Computed values

chlorine substituting for oxygen in amorphous indium gallium zinc oxide (In:Ga:Zn = 5:1:6) (threefold O site in the pristine host with Ga at 1.84 Å and In at 2.06 and 2.16 Å, EF = EC, ½Cl2 and ½O2 as references) was studied in HISS (remark: a learned potential made the glass; not checked against measurements; one site in one model), where its ΔEf (charge +1) equals 2.35 eV.
Within optB88-vdW//rev-vdW-DF2, adsorbed CH3C(CH2)NH2 on β-phase Mo2N(001) with a mixed Mo–N termination (remark: the same calculation in rev-vdW-DF2 missed its lab check on binding energies) is found to have a Gibbs adsorption energy within the harmonic approximation at 200 °C and 10 Pa of -0.76 eV, a Gibbs adsorption energy within the harmonic approximation at 300 °C and 10 Pa of -0.47 eV and a Gibbs adsorption energy within the harmonic approximation at 400 °C and 10 Pa of -0.18 eV.
An In atom (bonded to 5 O at 2.13 to 2.19 Å) in amorphous oxide with a metal composition of In:Ga:Zn = 2:3:1 (defect-free quenched configuration #2) was studied in HSE06 on r2SCAN geometries (remark: such values missed their lab check, which had only other elements; a learned potential made the glass), where its C_Q (e²qQ/h) of ¹¹⁵In equals 213 MHz.
the fourth intermediate in the aqueous cleavage of the Si-N bond of SiF3-NHSiH3 (a cluster model of silicon nitride) by NH2OH (by its O) (3 further explicit waters, etchant at 1 mol/L, associative path; at this point: adduct) was studied in ωB97M-V/SMD//B3LYP-D4, where its Wiberg bond order between the central Si and the leaving N equals 0.43, its central Si atomic charge (IAO) equals 1.93 e and its leaving-nitrogen IAO charge equals -0.94 e.
Within HSE06 hybrid DFT, the point defect Hf_Li in ferroelectric LiNbO3 (remark: this charge state isn't settled) is found to have a nearest-neighbor Hf-O distance (charge state +3) of 2.04 angstrom, a Hf displacement from the ideal lattice site, charge state +3 of 0.03 angstrom, a nearest-neighbor Hf-O distance (charge state +2) of 2.02 angstrom and a Hf displacement from the ideal lattice site, charge state +2 of 0.02 angstrom.
gaseous RhFCl2⁺ (quartet, cation of: dichlorofluororhodium) was studied in ωB97X-D3(BJ) (remark: a ground state's spin is unsure), where its zero-point energy equals 0.129 eV.
Within transition-state theory with Eckart tunneling on ωB97M-V//ωB97X-D3(BJ), the gas-phase conversion of SiH3N(CH3)2 to SiH3SiHCl2 via silylation by SiH2Cl2 with release of HN(CH3)2 (remark: not checked against measurements) is found to have a log10 of the fraction of collisions leading to reaction at 100 °C (high-pressure limit) of -24.7, a log10 of the fraction of collisions leading to reaction at 200 °C (high-pressure limit) of -20.7, a log10 of the fraction of collisions leading to reaction at 300 °C (high-pressure limit) of -18.1 and a log10 of the fraction of collisions leading to reaction at 400 °C (high-pressure limit) of -16.2.
The reaction [C2H5O]* + Ru(EtCp)(dmpd) → dmpd* + [C2H5O]Ru(EtCp) (Ru(EtCp)(dmpd) = (2,4-dimethylpentadienyl)(ethylcyclopentadienyl)ruthenium) at a full inhibitor layer of ethanol (bound by EtOH → C2H5O* + ½ H2; 6.7 per nm²), less one molecule per cell, on bare (100) face of TiN (in-plane cell area 1.78 nm²) was studied in rev-vdW-DF2//r2SCAN+rVV10 (remark: not checked against measurements; from a constrained structure, not a true saddle), where its transition-state energy referenced to the reactants at infinite separation equals 5.36 eV and its barrier height measured from the adsorbed state equals 5.96 eV.
the dissociation of SiI* into I* and Si* on Si-terminated C54 TiSi2(111) was studied in harmonic transition-state theory on RPBE//rev-vdW-DF2 (remark: the saddle is mainly another motion than the bond's breaking), where its log₁₀ of the forward rate constant kf (s⁻¹) at 200 °C equals 8.1, its log₁₀ of the forward rate constant kf (s⁻¹) at 300 °C equals 8.9 and its log₁₀ of the forward rate constant kf (s⁻¹) at 400 °C equals 9.4.
The reaction ZrCl4 → ZrCl3* + Cl* (dissociative adsorption) on bare monoclinic HfO2(-111) (in-plane supercell area 1.31 nm²) was studied in r2SCAN+rVV10 (remark: this method missed its lab check on barriers), where its ΔE‡ (from the adsorbed state) equals 0.46 eV, its apparent barrier referenced to separated reactants equals -3.01 eV and its ΔE‡_rev equals 0.17 eV.
The band of the wag of NH2 bonded to Hf and Si (the higher in wavenumber of 2 such; one mode per cell) at the reacting site after the step N-H* + Hf(OMe)4 → N-Hf(OMe)3* + MeOH on β-Si3N4(0001) surface terminated with 6.0 NH2 and 6.0 NH per nm² (1.5 nm² per periodic cell) was studied in r2SCAN+rVV10 (remark: not checked against measurements; the product may have lower forms), where its IR intensity per cell with the field normal to the surface equals 46 km/mol.
Within scalar-relativistic Hartree-Fock, an isolated pair of neutral P and I atoms (lowest electronic state found, classical scattering by the repulsive part of the potential, by centre-of-mass energy) (remark: not checked against measurements) is found to have a momentum transfer cross-section σmt at a collision energy of 100 eV of 4.61 Å², a momentum transfer cross-section σmt at a collision energy of 300 eV of 2.65 Å², a momentum transfer cross-section σmt at a collision energy of 1000 eV of 1.33 Å² and a momentum transfer cross-section σmt at a collision energy of 3000 eV of 0.630 Å².
Within DFT (PBEsol), lanthanum-doped wurtzite Al0.67Sc0.33N (16.7% of cation sites) ((0001) monodomain film, in-plane biaxial strain +2%, a single quasi-random Al24Sc16La8N48 configuration) (remark: not checked against measurements) is found to have a piezoelectric tensor element e33 of 2.68 C/m², a piezoelectric tensor element e31 of -0.63 C/m², a piezoelectric tensor element e15 of -0.34 C/m² and a substrate-clamped piezoelectric coefficient (e31,f) of -2.48 C/m².
Within r2SCAN meta-GGA, the Ag_Cu-O_i pair in Cu [Fm-3m] (supercell of 108 sites, pair distance 4.03 Å, 1 shared host neighbour, O with 6 neighbouring Cu) (remark: not checked against measurements) is found to have a pair binding energy (positive when binding is favorable) of 0.006 eV.
The band of the rock of NH2 bonded to Hf (one mode per cell) at the reacting site after the step O-HfCl3* + NH3 → O-HfCl2(NH2)* + HCl (earlier: HfCl4 binds at O-H and loses Cl as HCl) on hydroxylated (101) face of α-cristobalite SiO2 with 4.9 OH nm⁻² present as single silanols (1.6 nm² per periodic cell) was studied in DFT (PBEsol) (remark: such values missed their lab check in r2SCAN+rVV10; the product may have lower forms), where its harmonic vibrational wavenumber ν̃ equals 596 cm-1.
Within ωB97M-V/SMD//B3LYP-D4, HF attack on Si(OH)F2-CH2SiH3 (a cluster representing SiC or SiCO) in water leading to Si–C cleavage (3 additional explicit water molecules, 1 M etchant, associative mechanism) (remark: this method missed its lab check) is found to have a gas-phase electronic energy component of the Gibbs free energy of activation at 25 °C of 140.7 kJ mol⁻¹, a continuum solvation correction ΔΔG_solv to the free-energy barrier at 25 °C of -44.7 kJ mol⁻¹, a ΔZPE term of the free-energy barrier ΔG‡ at 25 °C of 0.0 kJ mol⁻¹, a thermal enthalpy term ΔH‡_therm of the Gibbs energy of activation at 25 °C of 0.3 kJ mol⁻¹ and an entropic barrier −TΔS‡ at 25 °C of 50.0 kJ mol⁻¹.
An N dangling bond (backed by two Si) with Se in place of the N (charge 0; 2.1 Å into the amorphous SiO2 from the interface; nearest its centre are Se at 0.0 Å, Si at 2.2 Å and Si at 2.2 Å) in a stack of nitrided SiO2/Si(001) was studied in PBEsol on HSE06 geometries (remark: atoms' shifts narrowly missed their lab check; one small model of the interface), where its defect-induced initial-state O 1s binding-energy shift averaged over 2 atoms 3.2 Å from the defect center (lower-valued of 2 site types at that distance) equals 0.14 eV, its defect-induced initial-state O 1s binding-energy shift averaged over 2 atoms 3.2 Å from the defect center (higher-valued of 2 site types at that distance) equals 0.21 eV, its defect-induced initial-state O 1s binding-energy shift averaged over 2 atoms 3.3 Å from the defect center equals 0.02 eV, its initial-state Si 2p binding energy shift due to the defect, for a single atom 3.4 Å from the defect centre equals -0.05 eV, its initial-state Si 2p binding energy shift due to the defect, for a single atom 3.5 Å from the defect centre equals -0.04 eV and its initial-state Si 2p binding energy shift due to the defect, for a single atom 3.6 Å from the defect centre equals 0.07 eV.
Within LAK on r2SCAN geometries, an O atom (bonded to 1 In, 2 Ga and 1 Zn; 3.49 Å from the defect) at interstitial H (charge -1; as H on metal; nearest metals Zn at 1.6 Å, In at 2.0 Å, Zn at 2.5 Å, Zn at 2.5 Å and Ga at 3.0 Å) in amorphous InGaZnO4 (remark: such values missed their lab check; a learned potential made the glass; usually not the lowest form at this charge) is found to have a C_Q (e²qQ/h) of ¹⁷O of -3.18 MHz.
Within PBEsol on HSE06 geometries, the model's 60 C atoms bonded to four Si in the 4H-SiC in a stack of Al2O3 on 4H-SiC(0001) (remark: atoms' shifts narrowly missed their lab check; one small model of the interface) is found to have a mean initial-state C 1s binding-energy shift (relative to the mean line inside the 4H-SiC) of -0.06 eV, a lowest initial-state C 1s binding-energy shift (relative to the mean line inside the 4H-SiC) of -0.50 eV and a highest initial-state C 1s binding-energy shift (relative to the mean line inside the 4H-SiC) of 0.20 eV.
The band of the symmetric Ge-H stretch of GeH3 bonded to Si (one mode per cell) at the reacting site after the step Ge2H6(g) → GeH3* + GeH3* (at neighbouring atoms of two dimers in one row (bare Si and bare Ge)) on otherwise hydrogen-saturated 2×1 silicon (001) surface (2.4 nm² per periodic cell) was studied in DFT (PBEsol) (remark: the product may have lower forms), where its average length of the stretching bonds equals 1.537 angstrom.
sphalerite-type AlN with Sb occupying 25% of the cation sublattice (stress-free, Al36Sb12N48 SQS supercell, one configuration) was studied in HSE06 on r2SCAN+rVV10 geometries (remark: not checked against measurements), where its valence band edge relative to the wurtzite VBM, with levels aligned at the anions equals -0.12 eV and its lowest unoccupied level relative to that of the wurtzite phase, aligned at the anions equals -0.32 eV.
the fourth intermediate in the aqueous cleavage of the Si-O bond of Si(NH2)2(OH)-OSiH3 (a cluster model of silicon oxynitride) by HF (3 further explicit waters, etchant at 1 mol/L, associative path; at this point: adduct) was studied in B3LYP-D4/C-PCM, where its Si–O distance to the leaving group equals 1.741 angstrom, its internuclear separation R(Si–F) of the new bond equals 1.738 angstrom and its entering group–reaction centre–leaving group bond angle equals 90 °.
The point defect Pt_Zn in ZnO (charge +1, spin 1/2, about Cs symmetry, nucleus: Zn with 4 O at 1.96 to 1.97 Å, 3.51 Å from the atom with the most spin, mean of 2 alike) was studied in HSE06 hybrid DFT, where its ⁶⁷Zn quadrupolar coupling constant CQ equals 3.52 MHz, its EFG asymmetry parameter η equals 0.89, its ∫(ρ↑ − ρ↓) dV over the atom's Voronoi cell equals 0.004 electrons and its atomic d spin population ρd (PAW sphere) equals 0.004 electrons.
HfCl4 on clean MgO(100) (non-dissociative adsorption, θ = 0.71 nm⁻²) was studied in RPA+rSE@PBEsol//r2SCAN+rVV10 (remark: not checked against measurements; a bond of the surface opens), where its adsorption energy E_ads (negative = exothermic) equals -2.38 eV.